r²SCAN+rVV10 with HSE06 band edges predicts that the hexagonal AlN (0001)A/orthorhombic InS (101) heterojunction has a valence-band edge of AlN above that of InS of -1.33 eV and a conduction-band edge of AlN above that of InS of 2.43 eV.

r²SCAN with HSE06 band edges gives a Nb$_{6}$C$_{5}$/Ge (111) stack (remark: this method failed its lab check) a Φ$_{Bn}$ of 0.40 eV and a Φ$_{Bp}$ of 0.26 eV.

HSE06 with spin–orbit coupling gives AlAs0.625Sb0.375/GaAs0.5Sb0.5 on InP(110) a conduction-band edge of GaAs$_{0.5}$Sb$_{0.5}$ above that of AlAs$_{0.625}$Sb$_{0.375}$ of -0.347 eV, a valence-band edge of AlAs$_{0.625}$Sb$_{0.375}$ above that of GaAs$_{0.5}$Sb$_{0.5}$ of -0.495 eV, a theoretical band gap E$_{g}$ of AlAs$_{0.625}$Sb$_{0.375}$ of 1.568 eV and a theoretical band gap E$_{g}$ of GaAs$_{0.5}$Sb$_{0.5}$ of 0.726 eV.

r²SCAN with HSE06 band edges gives a TiC/diamond (001) stack (remark: this method failed its lab check) a Φ$_{Bn}$ of 3.85 eV and a Φ$_{Bp}$ of 1.45 eV.

r²SCAN+rVV10 with HSE06 band edges gives the cubic SrZrO$_{3}$ (100)/monoclinic Al$_{2}$O$_{3}$ (100) heterojunction a valence-band edge of SrZrO$_{3}$ above that of Al$_{2}$O$_{3}$ of 0.46 eV and a conduction-band edge of SrZrO$_{3}$ above that of Al$_{2}$O$_{3}$ of -1.33 eV.

r2SCAN predicts that TiSb on 3C-SiC(001) has a specific interface energy γ$_{i}$ of 1.95 J/m^2.

r²SCAN+rVV10 with HSE06 band edges gives a Ti (10$\bar{1}$1) contact to single-layer InSe (remark: the sheet didn't stay whole; this method failed a lab check: a barrier's change between two contacts, against spectra) a Φ$_{Bn}$ of 0.905 eV and a Φ$_{Bp}$ of 1.507 eV.

r2SCAN predicts that interstitial H at the ZrB$_{2}$(0001)/GaN(0001) interface (2.85×10¹⁴ atoms/cm²) (remark: a lone dopant may differ; an idealized interface; this method failed its lab check on Si and Ge) has an interstitial energy in the GaN interior with respect to the main interface site of 3.12 eV, a ΔE (main interface site → interfacial interstitial site) of 0.00 eV and an interstitial energy in the ZrB$_{2}$ interior with respect to the main interface site of 1.85 eV.

r²SCAN+rVV10 gives I41/amd Sn(101) on I-4 InPS4(100) a shortest interatomic distance across the interface of 2.57 Å and an interface dipole Δ of -1.13 eV.

r2SCAN predicts that crystalline Ti$_{3}$WN$_{4}$ on an amorphous HfO$_{2}$ substrate, with 7 O/nm² at the interface (remark: a learned potential made the glass; this method failed its lab check) has an effective workfunction Φ$_{eff}$ of 5.665 eV.

r²SCAN with HSE06 band edges gives crystalline Ti$_{3}$ScN$_{4}$ on an amorphous Al$_{2}$O$_{3}$ substrate, with 4.5 O/nm² at the interface (remark: a learned potential made the glass; doubtful) a Φ$_{Bp}$ of 2.791 eV.

r²SCAN+rVV10 gives P3121 Te(10-10) on R-3m Al4C3(0001) a work of separation per unit area of 0.42 J/m^2, a shortest interatomic distance across the interface of 2.89 Å and an interface dipole Δ of 0.16 eV.

r²SCAN with HSE06 band edges predicts that a CoSi$_{2}$/Si (110) stack, with Au segregated at the interface (remark: this method failed its lab check) has a Φ$_{Bn}$ of 0.56 eV and a Φ$_{Bp}$ of 0.56 eV.

r2SCAN predicts that Pb$_{3}$Nb on an amorphous ZrO$_{2}$ substrate (remark: a learned potential made the glass; this method failed a lab check: effective work function on HfO₂) has an effective workfunction Φ$_{eff}$ of 4.170 eV.

r2SCAN predicts that crystalline AlW on an amorphous ZrO$_{2}$ substrate, with 7 O/nm² at the interface (remark: a learned potential made the glass) has an electrode work function (WF) after interface cleavage of 5.079 eV and an unrelaxed work of separation of 3.095 J/m^2.

r²SCAN+rVV10 with HSE06 band edges gives the trigonal Pr$_{2}$O$_{2}$Se (0001)/matlockite-type PbBrF (001) heterojunction (remark: 4f levels left out) a valence-band edge of Pr$_{2}$O$_{2}$Se above that of PbBrF of 2.73 eV.

HSE06 with spin–orbit coupling gives the Ge/Si$_{1-x}$Ge$_{x}$ (x = 0.40625) heterojunction, (001) orientation, at the in-plane lattice constant of Si$_{0.25}$Ge$_{0.75}$ a conduction-band edge of Si$_{0.59375}$Ge$_{0.40625}$ above that of Ge of -0.390 eV, a valence-band edge of Ge above that of Si$_{0.59375}$Ge$_{0.40625}$ of 0.459 eV, a theoretical band gap E$_{g}$ of Ge of 0.704 eV and a theoretical band gap E$_{g}$ of Si$_{0.59375}$Ge$_{0.40625}$ of 0.772 eV.

r²SCAN+rVV10 with HSE06 band edges gives the cubic LaB$_{6}$ (111)/hexagonal ZnO (11$\bar{2}$0) interface (remark: this method failed a lab check: a barrier's change between two metals on one substrate) a Φ$_{Bn}$ of -0.09 eV and a Φ$_{Bp}$ of 2.61 eV.

r2SCAN predicts that a GdB$_{2}$/3C-SiC (001) stack has a specific interface energy γ$_{i}$ of 1.83 J/m^2.

r²SCAN+rVV10 with dielectric-dependent hybrid r²SCAN band edges gives the cubic GaP (110)/tetragonal CuInS$_{2}$ (110) heterojunction a valence-band edge of GaP above that of CuInS$_{2}$ of -0.12 eV.

r²SCAN+rVV10 gives a bcc Mo (111)/trigonal SrGeTeO$_{6}$ (11$\bar{2}$2) stack a shortest interatomic distance across the interface of 2.01 Å and an interface dipole Δ of -0.17 eV.

r²SCAN+rVV10 predicts that Bi(0001) on AlF3(01−12) (rhombohedral trifluoride structure) has an interfacial separation of 2.07 Å.

r²SCAN+rVV10 predicts that a tetragonal RbN$_{3}$ (100)/trigonal Ge$_{2}$Sb$_{2}$Te$_{5}$ (0001) stack has a work of separation per unit area of 0.22 J/m^2, a shortest interatomic distance across the interface of 3.41 Å and an interface dipole Δ of -0.24 eV.

a dielectric-dependent hybrid with spin–orbit coupling predicts that β-Al0.75Ga1.25O3/β-Al0.25Ga1.75O3 on β-Al0.25Ga1.75O3(010) has a conduction-band edge of β-Al$_{0.25}$Ga$_{1.75}$O$_{3}$ above that of β-Al$_{0.75}$Ga$_{1.25}$O$_{3}$ of -0.535 eV, a theoretical band gap E$_{g}$ of β-Al$_{0.75}$Ga$_{1.25}$O$_{3}$ of 5.848 eV and a theoretical band gap E$_{g}$ of β-Al$_{0.25}$Ga$_{1.75}$O$_{3}$ of 5.310 eV.